First-principles data

Q: What does DFT (PBEsol) give for a copper atom occupying a ruthenium lattice site (next to 4 Al, 6 Ru and 4 Ta) in Al4Ru5Ta (No. 123) (1-in-20 replacement)?
A: The substitution energy is 1.07 eV.

Task: estimate the MS-PBEl result for the neutral gold vacancy (5-fold site) in Al4AgAu3La2 (No. 115) (pure-element reservoirs, 30-atom supercell) (remark: doubtful: it includes the strain energy of another functional's geometry).
Answer: energy of formation 3.12 eV